First-principles data

Task: estimate the GFN1-xTB (tight binding) result for ordered In0.2Ga0.6Al0.2N (R3m) (remark: without LO-TO splitting).
Answer: highest zone-center phonon 545 cm⁻¹

Task: estimate the HSE03 result for ordered SnHf0.5Ti0.5O3 (I4mm) (lattice fixed to that of Ge2HfTiO6).
Answer: calculated band gap 2.10 eV

Task: estimate the PBEsol+D3 result for Sn2GeSiO8 (I-4).
Answer: electron effective mass 0.20 electron masses

Task: estimate the DFT (LDA) result for CuZn (P4/mmm).
Answer: density of states within about 0.2 eV of the Fermi level 0.250 states/eV per atom and mean Fermi velocity 13.38 10⁵ m/s